With r²SCAN, we obtain for Hf2IrN2 (I4/mmm) a formation energy of -1.57 eV per atom.

With r²SCAN, we obtain for spinel zinc thioaluminate a formation energy of -1.20 eV per atom.

Calculations on RbNaSmTaO5 (P4/nmm) with r²SCAN yield a formation energy of -2.98 eV per atom.

With r²SCAN, we obtain for AgSiSm (P-62m) a formation energy of -0.62 eV per atom.

With B3LYP, we obtain for Cu8HfS12Si3 (P1) a formation energy of -0.69 eV per atom.

Calculations on Ba3Sb4 (Fdd2) with r2SCAN+rVV10 yield a formation energy of -1.10 eV per atom.

Calculations on Au2Bi2Tl (P4/nmm) with r2SCAN+rVV10 yield a formation energy of 0.06 eV per atom.

Calculations on MgMnO(PO4) (Cc) with r2SCAN+U yield a formation energy of -2.56 eV per atom.